First-principles data

Within PBEsol, Ge on the Ga site (GeGa) (next to 2 Co and 3 Ga) in LaCoGa6 (P4/mmm, tetragonal) (substitution level 1/24) is found to have a ΔE_sub of 0.14 eV.

Within r2SCAN+rVV10+SOC, ordered Mg0.75Zn0.25Pt (C2/m, monoclinic) is found to have an electronic density of states near the Fermi level (within about 0.4 eV) of 0.231 states/eV per atom.

Na substituting for K in KInH (R-3m) (1 in 8) was studied in HSE06, where its computed energy gap between occupied and unoccupied states equals 0.000 eV.

Within r2SCAN+rVV10, NiPtO3 (R-3, rhombohedral) (remark: not the ground state) is found to have an average electron effective mass of 2.00 mₑ.